Calculations on Si2H6* → 2 SiH3* on Cp-precovered Mo(110) (2.3 Cp/nm²) (surface cell area 1.75 nm²) with harmonic transition-state theory on rev-vdW-DF2 (remark: this method missed its lab check on clean surfaces' barriers; the path may rise further; any barrier to entering the layer is left out; only an estimate, as no saddle converged) yield a base-10 logarithm of the reaction probability per incident gas molecule at 300 °C, if not blocked by the layer of -0.2.

With harmonic transition-state theory on RPBE//rev-vdW-DF2, we obtain for the reaction Ru(C2H5)Cp(CO)2* → Ru(C2H4)Cp(CO)2* + H* on Ru(10-15) precovered with 8.9 O per nm² (1.69 nm² cell) (remark: the layer has a lower arrangement that the search missed; the layer rearranges into a higher form than its reference, and a lower one may exist; the search may have missed a lower arrangement of the layer; may be too fast, as any rise to the separated fragments isn't counted; further bonds break past the saddle) a base-10 logarithm of the reaction probability per incident gas molecule at 300 °C, if not blocked by the layer of -22.7.

With harmonic transition-state theory on r2SCAN+rVV10//rev-vdW-DF2, we obtain for the reaction Ir(acac)(CO)2* → Ir(CH3C(O)CC(CH3)O)(CO)2* + H* on Ir(211) precovered with 7.7 O per nm² (1.82 nm² cell, acac: acetylacetonate) (remark: the same calculation in rev-vdW-DF2 missed its lab check on clean surfaces' barriers; may be too fast, as any rise to the separated fragments isn't counted) a base-10 logarithm of the reaction probability per incident gas molecule at 300 °C, if not blocked by the layer of 0.0.

Calculations on the reaction Co(Me-amd)2* → Co(Me-amd)* + Me-amd* on Si-terminated CoSi2(111) precovered with 2.0 Me-amd per nm² (1.49 nm² cell, Me-amd: N,N'-dimethylacetamidinate) with harmonic transition-state theory on RPBE//rev-vdW-DF2 (remark: the layer rearranges into a higher form than its reference, and a lower one may exist; no saddle was found on the path; may be too fast, as any rise to the separated fragments isn't counted) yield a base-10 logarithm of the reaction probability per incident gas molecule at 300 °C, if not blocked by the layer of -23.3.

With harmonic transition-state theory on optB88-vdW//rev-vdW-DF2, we obtain for the SiH3CH3* → CH3* + SiH3* step on Si-terminated tetragonal-phase MoSi2(112) at an F pre-coverage of 16.9 nm⁻² (surface cell area 1.24 nm²) (remark: the same calculation in rev-vdW-DF2 missed its lab check on clean surfaces' barriers; the layer has a lower arrangement that the search missed; the surface itself rearranges; the layer rearranges into a higher form than its reference, and a lower one may exist; may include a further rebuilding of the surface) a base-10 logarithm of the reaction probability per incident gas molecule at 300 °C, if not blocked by the layer of -31.8.

With harmonic transition-state theory on rev-vdW-DF2, we obtain for the reaction Ti(CH3)2Cp2* → Ti(CH3)2(Cp)* + (Cp)* on Si-terminated C54-TiSi2(111) precovered with 8.8 Si per nm² (1.82 nm² cell) (remark: this method missed its lab check on clean surfaces' barriers; the search may have missed a lower arrangement of the layer; may be too fast, as any rise to the separated fragments isn't counted) a log10 of the reactive uptake coefficient per gas-surface collision at T = 300 °C of -9.8.

Calculations on NbI5* dissociation into NbI4* and I* on Si-terminated NbSi2(10-12) with 9.8 preadsorbed H atoms per nm² (surface cell area 1.53 nm²) with harmonic transition-state theory on optB88-vdW//rev-vdW-DF2 (remark: the same calculation in rev-vdW-DF2 missed its lab check on clean surfaces' barriers; the surface itself rearranges; the layer rearranges into a higher form than its reference, and a lower one may exist; any barrier to entering the layer is left out; may be too fast, as any rise to the separated fragments isn't counted) yield a base-10 logarithm of the reaction probability per incident gas molecule at 300 °C, if not blocked by the layer of 0.0.

With harmonic transition-state theory on rev-vdW-DF2, we obtain for the reaction MoI4* → MoI3* + I* on Si-terminated Mo3Si(110) precovered with 7.4 Cl per nm² (1.35 nm² cell) (remark: this method missed its lab check on clean surfaces' barriers; the layer rearranges into a higher form than its reference, and a lower one may exist; any barrier to entering the layer is left out; may be too fast, as any rise to the separated fragments isn't counted) a base-10 logarithm of the reaction probability per incident gas molecule at 300 °C, if not blocked by the layer of -0.1.

With harmonic transition-state theory on r2SCAN+rVV10//rev-vdW-DF2, we obtain for the reaction RuF5* → RuF4* + F* on Ru/Si-terminated CsCl-type RuSi(110) precovered with 10.3 H per nm² (surface cell area 0.97 nm²) (remark: the same calculation in rev-vdW-DF2 missed its lab check on clean surfaces' barriers; the barrier may be far too high, as the path may not begin at the reactant's lowest pose; the layer rearranges into a higher form than its reference, and a lower one may exist; the barrier may be far too high, as the top wasn't joined to the reactant; no saddle, as the path falls straight to the products; may be too fast, as any rise to the separated fragments isn't counted) a base-10 logarithm of the reaction probability per incident gas molecule at 300 °C, if not blocked by the layer of 0.0.

With harmonic transition-state theory on rev-vdW-DF2, we obtain for the decomposition of AlI3* to AlI2* + I* over Al/Ni-terminated NiAl(110) in the presence of coadsorbed PF3 (3.2 nm⁻²) (surface cell area 0.94 nm²) (remark: this method missed its lab check on clean surfaces' barriers; the saddle has no imaginary mode on a rigid slab; the layer rearranges into a higher form than its reference, and a lower one may exist; any barrier to entering the layer is left out; an earlier saddle may be higher; may be too fast, as any rise to the separated fragments isn't counted) a base-10 logarithm of the reaction probability per incident gas molecule at 300 °C, if not blocked by the layer of 0.0.

With harmonic transition-state theory on RPBE//rev-vdW-DF2, we obtain for the reaction SiCl4* → SiCl3* + Cl* on Si-terminated TaSi2(10-12) precovered with 3.9 N(CH3)2 per nm² (1.53 nm² cell) (remark: the barrier may be too low, as DFT didn't follow the whole path; may be too fast, as any rise to the separated fragments isn't counted) a base-10 logarithm of the reaction probability per incident gas molecule at 300 °C, if not blocked by the layer of -22.0.

Calculations on the decomposition of Si3H8* to SiH3SiH2* + SiH3* on Cl-covered Co/Si-terminated CoSi(100) at 8.5 Cl/nm² (surface cell area 1.17 nm²) with harmonic transition-state theory on rev-vdW-DF2 (remark: this method missed its lab check on clean surfaces' barriers; the surface itself rearranges; no saddle, and the path may rise further) yield a base-10 logarithm of the reaction probability per incident gas molecule at 300 °C, if not blocked by the layer of -22.8.

With harmonic transition-state theory on optB88-vdW//rev-vdW-DF2, we obtain for the reaction Ni(CH2CHCH2)2* → Ni(CH2CHCH2)(CH2CHCH)* + H* on Ni-terminated δ-Ni2Si(100) (axes b < a < c) precovered with 4.8 I per nm² (1.05 nm² cell) (remark: the same calculation in rev-vdW-DF2 missed its lab check on clean surfaces' barriers; may be too fast, as any rise to the separated fragments isn't counted) a base-10 logarithm of the reaction probability per incident gas molecule at 300 °C, if not blocked by the layer of -4.6.

With harmonic transition-state theory on rev-vdW-DF2, we obtain for the reaction Ti(CH3)Cl3* → Ti(CH2)Cl3* + H* on Al-terminated γ-TiAl(110) precovered with 6.6 C2H5 per nm² (surface cell area 1.37 nm²) (remark: this method missed its lab check on clean surfaces' barriers; the surface itself rearranges; the layer rearranges into a higher form than its reference, and a lower one may exist; may include a further rebuilding of the surface; may be too fast, as any rise to the separated fragments isn't counted) a base-10 logarithm of the reaction probability per incident gas molecule at 300 °C, if not blocked by the layer of -23.6.

With harmonic transition-state theory on r2SCAN+rVV10//rev-vdW-DF2, we obtain for the reaction SiH3N(CH3)2* → N(CH3)2* + SiH3* on Si-terminated MnP-type RhSi(011) (axes b < a < c) precovered with 10.1 F per nm² (1.58 nm² cell) (remark: the same calculation in rev-vdW-DF2 missed its lab check on clean surfaces' barriers; the layer has a lower arrangement that the search missed; the barrier may be far too high, as the path may not begin at the reactant's lowest pose; the surface itself rearranges; counts from the reactant's rearranged layer; the top may be too high, as its layer is in a higher form than the reactant's; may include a further rebuilding of the surface; any barrier to entering the layer is left out; only an estimate, as no saddle converged; may be too fast, as any rise to the separated fragments isn't counted; further bonds break past the saddle) a base-10 logarithm of the reaction probability per incident gas molecule at 300 °C, if not blocked by the layer of -0.1.

With harmonic transition-state theory on rev-vdW-DF2, we obtain for the reaction Sc(Me-amd)Cp2* → Sc(Me-amd)(Cp)* + (Cp)* on Al/Sc-terminated Al3Sc(111) precovered with 2.5 CH3CH(CH2)CH3 per nm² (2.03 nm² cell, Me-amd: N,N'-dimethylacetamidinate) (remark: this method missed its lab check on clean surfaces' barriers; the barrier may be far too high, as the path may not begin at the reactant's lowest pose; the barrier may be far too high, as the top wasn't joined to the reactant; any barrier to entering the layer is left out; no saddle, as the path falls straight to the products; may be too fast, as any rise to the separated fragments isn't counted) a base-10 logarithm of the reaction probability per incident gas molecule at 300 °C, if not blocked by the layer of -7.4.